First-principles data

Within HSE06 hybrid DFT, As2 Bi1 K1 Mg4 [R3̄m, #166] is found to have a calculated minimum vertical gap between the valence and conduction bands of 1.52 eV.
Within r2SCAN+rVV10, Br4 Ta1 [C2/m, #12] is found to have a calculated minimum vertical gap between the valence and conduction bands of 1.23 eV.
Ga4 S4 Si1 [I4̄, #82] was studied in HSE06 hybrid DFT, where its calculated minimum vertical gap between the valence and conduction bands equals 3.08 eV.
Be2 Mg1 O3 [Pca2₁, #29] was studied in HSE06 hybrid DFT, where its calculated minimum vertical gap between the valence and conduction bands equals 6.61 eV.
Within r2SCAN meta-GGA, Bi2 Cl1 In1 O4 [P4/mmm, #123] is found to have a calculated minimum vertical gap between the valence and conduction bands of 2.47 eV.
Ni2SBr2 [P63/mmc] was studied in r2SCAN+rVV10, where its calculated minimum vertical gap between the valence and conduction bands equals 1.75 eV.
Ba1 Cu1 Te3 Y1 [Cmcm, #63] was studied in HSE06 hybrid DFT, where its calculated minimum vertical gap between the valence and conduction bands equals 1.52 eV, its density equals 5.91 g cm⁻³ and its decomposition energy ΔEd (compound minus competing phases) equals -39 meV per atom.
Ba1 Co2 K1 O5 [Cm, #8] was studied in r2SCAN+U, where its calculated minimum vertical gap between the valence and conduction bands equals 1.49 eV.
Mg3 N4 Y2 [P3m1, #156] was studied in HSE06 hybrid DFT, where its calculated minimum vertical gap between the valence and conduction bands equals 2.74 eV.
Within r2SCAN+D4, H2Cl2O5 [P1] is found to have a calculated minimum vertical gap between the valence and conduction bands of 4.08 eV.
Mn1 Na1 O4 V1 [Cmcm, #63] was studied in r2SCAN+U, where its calculated minimum vertical gap between the valence and conduction bands equals 3.01 eV.
Within r2SCAN meta-GGA, Ba2AgRuO5 [P4/mmm] is found to have a calculated minimum vertical gap between the valence and conduction bands of 0.77 eV.
Within HSE06 hybrid DFT, Ba1 Nb1 O6 Sc1 Sr1 [I4̄, #82] is found to have a calculated minimum vertical gap between the valence and conduction bands of 4.44 eV, a density of 5.66 g cm⁻³ and a decomposition energy ΔEd (compound minus competing phases) of 12 meV per atom.
Within HSE06 hybrid DFT, Li1 O4 Rb4 Y1 [I222, #23] is found to have a calculated minimum vertical gap between the valence and conduction bands of 4.31 eV.
Within r2SCAN+U, O8 V5 [P1̄, #2] is found to have a calculated minimum vertical gap between the valence and conduction bands of 0.44 eV.
Within HSE06 hybrid DFT, Bi1 Mg1 Na1 [F4̄3m, #216] is found to have a calculated minimum vertical gap between the valence and conduction bands of 0.55 eV.
Br1 H3 Sr2 [P3̄m1, #164] was studied in HSE06 hybrid DFT, where its calculated minimum vertical gap between the valence and conduction bands equals 3.07 eV.
Within r2SCAN+rVV10, Cl3 Fe1 [Cm, #8] is found to have a calculated minimum vertical gap between the valence and conduction bands of 0.76 eV.
KNaO [P4/nmm] was studied in r2SCAN+U, where its calculated minimum vertical gap between the valence and conduction bands equals 3.14 eV.
LiMn2TeO6 [Pc] was studied in r2SCAN meta-GGA, where its calculated minimum vertical gap between the valence and conduction bands equals 1.08 eV.
Within HSE06 hybrid DFT, CdVO3 [Pnma] is found to have a calculated minimum vertical gap between the valence and conduction bands of 2.91 eV.
Within HSE06 hybrid DFT, Cs1 Nb1 Se6 W2 [P6̄2m, #189] is found to have a calculated minimum vertical gap between the valence and conduction bands of 1.58 eV.
Fe2 S3 Se1 [Pm, #6] was studied in HSE06 hybrid DFT, where its calculated minimum vertical gap between the valence and conduction bands equals 2.39 eV.
Within HSE06 hybrid DFT, BaSrS2 [P4/nmm] is found to have a calculated minimum vertical gap between the valence and conduction bands of 3.17 eV.